First-principles data

Calculations on orthorhombic Ta<sub>3</sub>Ru<sub>4</sub>Sn in Pmmm with r²SCAN yield an imaginary part of the dielectric constant due to interband transitions at 3 eV of 26 and an imaginary part of the dielectric constant due to interband transitions at 5 eV of 14.